First-principles data

## cubic In$_2$O$_3$, vacancy on the O sublattice paired with Sn replacing In, In site type: 6 × O at mean 2.19 Å, spin polarization 0 μB at q = +3 and 1 μB at q = +2
r²SCAN results
remark: one charge is never the lowest (negative U); the pair isn't bound at some charges; such energies were too low in their lab check
E$_{opt}$ (vertical), electron photoionization to the conduction band from charge +2: 0.79 eV